Compound & Symmetry & System & Method & Remark & Result \\
\hline
a-In–Ga–Zn–O with cation ratio In:Ga:Zn = 2:1:3 & - & In atom (bonded to 7 O at 2.12 to 2.52 Å), quenched structure 1, no defects & HSE06 on r²SCAN geometries & such values missed their lab check, which had only other elements; a learned potential made the glass & QCC C_Q for In-115 192 MHz \\
bare Cu(111) & - & reaction RuO4 → RuO3* + O* at a full inhibitor layer of methanesulfonic acid (bound by MeSO3H → CH3SO3* + ½ H2; 5.4 per nm²), less one molecule per cell,, 1.48 nm² cell, gas at 10 Pa & transition-state theory on optB88-vdW//r²SCAN+rVV10 & not checked against measurements; the inhibitors move aside, over an unknown barrier; the product can fall back, so it assumes a further step that takes 1 s; the reference layer relaxed to a lower form; with estimated vibrations & log10(r$_{net}$ / s⁻¹) per site at 150 °C, competing reactions neglected -11.9; log10(r$_{net}$ / s⁻¹) per site at 250 °C, competing reactions neglected -9.5; log10(r$_{net}$ / s⁻¹) per site at 350 °C, competing reactions neglected -9.1 \\
coincidence interface of Ru(0001) with Ti(0001) & - & 16:13 surface cells in registry, relative rotation 13.9°, titanium strained by 2.2% and 2.2% & GGA-PBEsol & the same calculation in r2SCAN missed its lab check; an idealized interface; its electronic or magnetic state is unsure & adhesion energy 5.30 J/m² \\
InGaZnO$_{4}$ & P2/m, #10 & Fe$_{Ga}$ defect, ordered cations, ground-state configuration in each charge state & DD-r²SCAN & the supercell may bias an open shell's anisotropy; not checked against measurements & rate of change of the formation energy with equibiaxial tensile strain in (001), charge +1, Fermi level at the top of the valence band -6 meV/%; ∂E$_{form}$/∂ε for [100] uniaxial loading with free lateral relaxation, tensile strain positive, charge +1, Fermi energy at the VBM -17 meV/% \\
β-Ga2O3 & C2/m & N on O's site next to interstitial H, charge +1, spin 1/2, on the O site with 3 Ga at a mean 1.87 Å, about C1 symmetry, nucleus: O with 3 Ga at 1.84 to 1.94 Å, 2.95 Å from the atom with the most spin & PBEsol on HSE06 geometries & this charge is never the stable one & ¹⁷O A$_{iso}$ -2.98 MHz; anisotropic part b of the ¹⁷O hyperfine interaction (A∥ = a$_{iso}$ + 2b) -6.39 MHz; electric quadrupole interaction constant eQV_zz/h of O-17 5.97 MHz; atomic spin population (Voronoi partitioning) 0.038 electrons \\
a-In–Ga–Zn–O with cation ratio In:Ga:Zn = 4:1:1 & - & In atom (bonded to 5 O at 2.04 to 2.21 Å), quenched structure 1, no defects & LAK on r²SCAN geometries & such values missed their lab check, which had only other elements; a learned potential made the glass & QCC C_Q for In-115 124 MHz \\
a-In–Ga–Zn–O with cation ratio In:Ga:Zn = 5:1:3 & - & O atom (bonded to 3 In and 1 Zn; 3.24 Å from the defect) at an O vacancy holding one H (charge +1; as H on metal; the missing O was bonded to 3 In and 1 Zn; nearest metals Zn at 1.8 Å, In at 2.2 Å, In at 2.3 Å, In at 2.5 Å and In at 3.6 Å) & HSE06 on r²SCAN geometries & such values missed their lab check; a learned potential made the glass & ¹⁷O quadrupole coupling C_Q (eQV_zz/h) -2.65 MHz \\
polar orthorhombic (Pca21) Hf$_{0.5}$Zr$_{0.5}$O$_{2}$ with In on 12.5% of the cation sites and Nb on 12.5% of the cation sites & - & fully relaxed, one Hf$_{12}$Zr$_{12}$In$_{4}$Nb$_{4}$O$_{64}$ special quasirandom structure (SQS), single-domain, x_1 along the long axis and x_3 along P, with P referenced to fluorite & HSE06 hybrid DFT & not checked against measurements & e$_{33}$ -1.84 C m⁻²; e$_{31}$ -3.48 C m⁻²; e$_{32}$ -2.04 C m⁻²; e$_{15}$ -0.57 C m⁻²; e$_{24}$ 0.54 C m⁻² \\
CH3CH2CH3 adsorbed on Ir(211) & - & - & r²SCAN+rVV10//rev-vdW-DF2 & the same calculation in rev-vdW-DF2 missed its lab check & binding energy to the surface (negative if bound) -0.71 eV; formation energy relative to CH$_{4}$(g) and H$_{2}$(g) 0.80 eV \\
rutile polymorph of TiO$_{2}$ & - & (101) film coherently strained to MoO$_{2}$, space group P1, axes of the ideal rutile cell, single domain at 0 K and constant strain & GGA-PBEsol & the same calculation in r2SCAN+rVV10 missed its lab check; undoped rutile TiO2 comes out much too soft & lowest principal static dielectric constant 77.6; intermediate principal static relative permittivity 101; maximum principal static relative permittivity 212 \\
the product complex of the gas-phase protolysis ScCp3 + HCl → ScCp2Cl + CpH & - & singlet & PW6B95-D3(BJ)//ωB97X-D3(BJ) & not checked against measurements & H$_{rel}$ (298 K, separated reactants as zero) -131.2 kJ/mol \\
gas-phase dissociative ionization e⁻ + MoCl(NMe2) → Mo(NMe2)⁺ + Cl + 2 e⁻ & - & - & PBE0-D3(BJ)//ωB97X-D3(BJ) & not checked against measurements & thermodynamic energy threshold E$_{thr}$ at 0 K 10.65 eV \\
H$_{2}$O adsorbed on O-precovered Ru(0001) with 3.9 O atoms per nm² & - & in-plane cell area 1.02 nm² & optB88-vdW//rev-vdW-DF2 & the same calculation in rev-vdW-DF2 missed its lab check on clean surfaces & binding energy to the surface (negative if bound) -0.86 eV; shift in adsorption energy vs. the clean surface (positive if weaker) -0.25 eV \\
pristine rutile TiO$_{2}$(110) & - & etch step CH3F(g) → CH3 (on 1 O) + F (on 1 Ti) (CH3F breaking its C-F bond), surface area of 1.15 nm² per cell & transition-state theory on ωB97M-V//r²SCAN+rVV10 & not checked against measurements; sensitive to the slab's thickness & log10 of the reaction rate per free site (s⁻¹) from the gas at 1 Torr and 250 °C -10.2; log10 of the reaction rate per free site (s⁻¹) from the gas at 1 Torr and 600 °C -5.3; log10 of the first-order rate constant in s⁻¹ for reaction of the adsorbed reactant at 25 °C -20.4; log10 of the first-order rate constant in s⁻¹ for reaction of the adsorbed reactant at 250 °C -6.6; log10 of the first-order rate constant in s⁻¹ for reaction of the adsorbed reactant at 600 °C 0.8 \\
adsorbed Rh(C$_{2}$H$_{4}$)Cl$_{2}$ on Al/Rh-terminated RhAl(110) & - & - & r²SCAN+rVV10//rev-vdW-DF2 & the same calculation in rev-vdW-DF2 missed its lab check; some starts fell apart, so it may be short-lived & formation energy taking Rh(s), CH$_{4}$(g), HCl(g) and H$_{2}$(g) as the reference states -0.13 eV \\
polar orthorhombic (Pca21) Hf$_{0.5}$Zr$_{0.5}$O$_{2}$ with Y on 12.5% of the cation sites and Ta on 12.5% of the cation sites & - & no applied stress, one SQS realization with cell contents Hf$_{12}$Zr$_{12}$Y$_{4}$Ta$_{4}$O$_{64}$ & HSE06 hybrid DFT & not checked against measurements & lattice parameter a 5.271 angstrom; lattice parameter b 5.063 angstrom; c-axis lattice parameter 5.093 angstrom \\